HSEsol run on monoclinic ordered Bi₂Se₂.₅S₀.₅ (space group #12) finished: ΔE_f = -0.31 eV atom⁻¹
HSE run on cubic Cs₃SbSe₃ (space group #198) finished: calculated minimum direct band gap = 3.09 eV, bandgap calculated with spin–orbit coupling (SOC) = 3.00 eV